First-principles data

| formula | space group | functional | remark | energy relative to the composition-weighted average of Ga2Al2AsSb3 and Ga2In2AsSb3 in their Cm forms [meV atom⁻¹] |
|---|---|---|---|---|
| Ga2AlInAsSb3 | Cm | r2SCAN+rVV10 | doubtful: it includes the strain energy of another functional's geometry | 14.86 |